amorphous HfO₂ with 6.7 OH/nm², trichloro(cyclopentadienyl)hafnium adsorbed on a full inhibitor layer of butanethiol (bound by BuSH + OH* → C4H9S* + H2O; 3.3 per nm²), less one molecule per cell,, surface cell area 1.19 nm² by transition-state theory on r²SCAN+rVV10 (remark: not checked against measurements; one patch of a glass that a learned potential made; with estimated vibrations) -> Arrhenius activation energy for molecular desorption (250 °C) 1.52 eV, log10(A_des / s⁻¹) for molecular desorption at 250 °C 18.4, log10 of the first-order rate constant for molecular desorption in s⁻¹ at 150 °C 0.4, log10 of the first-order rate constant for molecular desorption in s⁻¹ at 250 °C 3.8, log10 of the first-order rate constant for molecular desorption in s⁻¹ at 350 °C 6.2
amorphous SiO₂ with 4.1 OH/nm², bis(1-dimethylamino-2-propoxo)copper adsorbed on a full inhibitor layer of (dimethylamino)trimethylsilane (bound by SiMe3(NMe2) + H* → SiC3H9* + C2H7N; 2.8 per nm²), less one molecule per cell,, surface cell area 1.45 nm² by transition-state theory on r²SCAN+rVV10 (remark: not checked against measurements; one patch of a glass that a learned potential made; the slab has a lower form; with estimated vibrations) -> Arrhenius activation energy for molecular desorption (250 °C) 1.00 eV, log10(A_des / s⁻¹) for molecular desorption at 250 °C 19.0, log10 of the first-order rate constant for molecular desorption in s⁻¹ at 150 °C 7.1, log10 of the first-order rate constant for molecular desorption in s⁻¹ at 250 °C 9.4, log10 of the first-order rate constant for molecular desorption in s⁻¹ at 350 °C 10.9